DFT results

At the HSE06 hybrid DFT level, Mg2AgGaSeS3 [Cm, #8] shows a computed electronic band gap of 3.06 eV. According to MACE-MPA-0 (machine-learned potential), Ti2Cd [P63/mmc, #194] has an arithmetic mean of the Voigt and Reuss shear moduli of 51.14 GPa, a Young's modulus (Voigt–Reuss–Hill average) of 132.3 GPa, an elastic stiffness coefficient c11 of 193.8 GPa, an elastic stiffness coefficient c12 of 86.14 GPa, an elastic stiffness coefficient c13 of 49.30 GPa and an elastic stiffness coefficient c33 of 206.5 GPa. According to r2SCAN meta-GGA, Mo4AlGeC2 [P-6m2, #187] (-2.4% isotropic strain within the (10-10) plane) has a cell parameter along the c axis of 12.68 angstrom, a ρ_calc of 8.148 g/cm³, an average nearest-neighbor distance of 2.242 angstrom, a shortest Mo nearest-neighbour distance of 2.088 angstrom, a maximum distance from Mo to its first-shell neighbors of 2.147 angstrom and an εzz (z normal to the (10-10) plane) of 2.229 %. According to DFT (PBEsol), RaCrS2 [P4/nmm, #129] (ferromagnetic (110) planes stacked antiferromagnetically) has a volume of 23.7 Å³/atom. According to DFT (PBEsol), In4SiGeS10 [P1] has a volume of 27.0 Å³/atom. According to OFR2, 2H-vanadium disulfide has a magnetic moment per atom of 0.31 μB per atom. At the DFT (PBEsol) level, K2AgAuSe2 [C2/m, #12] shows a wavenumber of the lowest-lying optical phonon at the Brillouin zone centre (negative if imaginary) of 26.50 cm-1. According to DFT-LDA, ordered Ga0.5Sc0.5N [P-3m1, #164] (remark: doubtful: it includes the strain energy of another functional's geometry) has an E_form of -1.50 eV/atom. At the DFT (PBEsol) level, CdHg2Zn2S5 [R3m] (at 8 GPa) shows a computed electronic band gap of 0.37 eV. According to HSE06 hybrid DFT, Ba2IrC6 [Fm-3m, #225] has a volume of 13.6 Å³/atom. According to r2SCAN meta-GGA, Ga2GeTe [Pmn21, #31] has a relative energy vs. I-42d ordering of 41.08 meV/atom. At the r2SCAN meta-GGA level, In4Ga2N3As3 [P3m1, #156] shows a near-Fermi-level density of states (DOS, window half-width ≈ 0.4 eV) of 0.120 states/eV per atom.